Compound; Space group; Case; lab value; Theory; Remark; Result
Ruddlesden-Popper Sr2TiO4; I4/mmm; -; -; HSE06 with independent particles, at long wavelengths; -; "Δn(ω→0) (IPA on HSE06 bands) 0.036; long-wavelength refractive index (HSE06-IPA) 2.01"
HgCrTeO6; C2/c, no. 15; -; -; DFT-r2SCAN; without scattering by spins; "κ_lat along the a axis at 300 K from the phonon Boltzmann equation in r2SCAN 4.19 W m-1 K-1; lattice thermal conductivity along the b axis at 300 K (BTE, r2SCAN) 3.43 W m-1 K-1; r2SCAN BTE lattice thermal conductivity along c at 300 K 1.65 W m-1 K-1; r2SCAN-BTE orientationally averaged lattice thermal conductivity at 300 K in the isotopically pure limit 3.13 W m-1 K-1; lattice thermal conductivity along the most conductive direction at 300 K (BTE, r2SCAN) 4.30 W m-1 K-1"
y-Y2Si2O7; -; (001)-oriented surface; -; DFT-r2SCAN; -; surface formation energy 1.08 J/m2
CaZn2O3; Immm; (010) surface; -; DFT-r2SCAN; -; surface formation energy 0.76 J/m2
Chevrel phase CaMo6S8; -; -; -; r²SCAN+rVV10; -; E_f -1.04 eV per atom
RbCu3Se2; C2/m, no. 12; -; -; DFT-HSE06; -; calculated minimum vertical gap between the valence and conduction bands 1.10 eV
AgCuMgSiTe4; I-4, no. 82; (103)-oriented surface; -; r²SCAN+rVV10; -; surface formation energy 0.48 J/m2
Ca2Rh3Si; R-3m, no. 166; -; -; DFT-r2SCAN; -; "rigidity modulus 56 GPa; Young's modulus of elasticity 147 GPa"
Hf2AsTe2; R-3m; -; -; Eliashberg theory (on r²SCAN's linear response, with PBEsol's spin-orbit correction); -; "λ⟨ω²⟩ (r2SCAN, with any SOC correction) 77 meV²; r2SCAN logarithmically averaged phonon energy ħω_log, with the spin-orbit coupling correction if any 11.5 meV"
CaFe3Ti4O12; Im-3, no. 204; -; -; r²SCAN+U; -; E_f -2.78 eV per atom
reidite (ZrSiO4); -; -; ZrSiO4 (zircon, I41/amd): thermal conductivity 5.02 W/(m K) (ceramic, 298 K); Boltzmann equation in r²SCAN; -; "wave-like tunneling fraction of the lattice thermal conductivity at 300 K from the Boltzmann transport equation with r2SCAN 2.03 %; lattice thermal conductivity anisotropy ratio κ_max/κ_min at 300 K (BTE, r2SCAN) 1.50; lattice contribution to the thermal conductivity along the least conducting axis at 300 K, calculated by solving the BTE with the r²SCAN functional 12.13 W m-1 K-1; mean fractional phonon linewidth at T = 300 K from r²SCAN Boltzmann transport calculations 0.84 %; isotropic average of the lattice thermal conductivity at 300 K at the r2SCAN level 16.2 W m-1 K-1"
CsSrI3; Cmcm; -; -; r²SCAN+rVV10; -; average volume per atom 46.7 Å³ per atom
La6ZnSi2; Ama2, no. 40; -; -; DFT-r2SCAN; -; average volume per atom 29.1 Å³ per atom
TiNb4Se2S2; C2/m, no. 12; -; -; phonons alone in r²SCAN, at 300 K; -; electron λ_mfp (300 K, r2SCAN) 3.0 nm
Ra4ZrO6; R-3c, no. 167; -; -; DFT-r2SCAN; -; compression modulus 75 GPa
La2Ti2O7; Cmc21, no. 36; -; -; r²SCAN with independent particles and HSE06's gap; -; "Abbe's number 29.7; spread in the absorption edge across light polarizations 0.12 eV; ion-clamped dielectric constant within the independent-particle approximation (IPA) 4.69; theoretical maximum solar cell efficiency for a film 500 nm thick 0.0 %; optical absorption coefficient α at 589 nm 0.00 per μm"
Ni2TaGa; Fm-3m; -; -; DFT-r2SCAN; -; "rigidity modulus 51 GPa; Young's modulus of elasticity 142 GPa"
MnPdO4; P2/m, no. 10; -; -; DFT-r2SCAN; -; net spin moment 0.00 μB/atom
ScPd6In8; R-3, no. 148; -; -; DFT-r2SCAN; -; "rigidity modulus 43 GPa; Young's modulus of elasticity 113 GPa"
Ti3MnCo4; Im-3m, no. 229; (211)-oriented surface; -; DFT-r2SCAN; -; surface formation energy 2.68 J/m2
ScFe4Si2; Pnnm, no. 58; -; -; Meep, on r²SCAN; -; "wire grid polarizer contrast ratio at 365 nm 25.7 dB; 365 nm transmittance as a wire-grid polarizer 65 %"
Ag3BiMg2O6; R-3c, no. 167; -; -; DFT-r2SCAN; -; "density 6.92 g/cm³; E_compound − E_competing phases -58 meV/atom; cohesive energy per atom 4.01 eV per atom"
VIr2; I41/amd; -; -; DFT-r2SCAN; -; average volume per atom 13.8 Å³ per atom
Sc3Ir2; P-3m1, no. 164; start: PBEsol; -; G0W0 from PBEsol; -; "G0W0/PBEsol hot-electron lifetime at 2 eV 6.8 fs; electron inelastic mean free path at 2 eV (G0W0 on top of PBEsol) 1.4 nm; τh at 2 eV (G₀W₀, PBEsol starting point) 6.3 fs; inelastic mean free path λh for holes at 2 eV from one-shot GW with a PBEsol starting point 0.9 nm; electron inelastic mean free path at 5 eV (G0W0 on top of PBEsol) 0.4 nm"
Gd3CuO6; P-1; temperature: 300; -; Boltzmann equation in the hybrid HSE06; without scattering by spins; "orientationally averaged κph at T = 300 K from the BTE with HSE06 force constants 3.59 W m-1 K-1; lattice thermal conductivity along the least conductive direction at 300 K (BTE, HSE06) 2.99 W m-1 K-1; ratio of maximum to minimum directional lattice thermal conductivity at 300 K from the Boltzmann transport equation with HSE06 1.38"
CuIn2PS2; I-4m2; -; -; DFT-r2SCAN; -; average volume per atom 22.7 Å³ per atom
PaHfCo2; P21/m, no. 11; -; -; DFT-r2SCAN; -; "rigidity modulus 39 GPa; Young's modulus of elasticity 108 GPa"
Li7Cu5Mn12O32; P1, no. 1; -; -; r²SCAN+U; -; E_f -1.82 eV per atom
LiBaF3; Pm-3m, no. 221; temperature: 300; -; Boltzmann equation in PET-MAD, on a structure that the potential relaxed and DFT didn't; -; "κC/(κP + κC) at 300 K (phonon BTE, ML potential) 8.00 %; four-phonon scattering fraction for heat-carrying phonons at 300 K (BTE, MLIP) 11.0 %; MFP below which phonons contribute 50% of κ_lat at 300 K (ML potential, BTE) 7.3 nm; lattice thermal conductivity along the a axis at 300 K from the Boltzmann transport equation with a machine learning interatomic potential 3.74 W m-1 K-1; MLIP-BTE κl ∥ b at 300 K 3.74 W m-1 K-1; lattice contribution to the c-axis thermal conductivity at 300 K from Boltzmann transport theory with a machine learning potential (MLP) 3.74 W m-1 K-1"
Ni2Ge3O8; C2/m; (100) surface; -; r²SCAN+U; -; surface formation energy 0.69 J/m2
CaAg6Al6; Immm, no. 71; -; -; DFT-r2SCAN; -; compression modulus 90 GPa
V2O3; Ibca; -; -; an independent-particle absorption spectrum (r²SCAN+U); -; theoretical maximum solar cell efficiency for a film 100 nm thick 15.4 %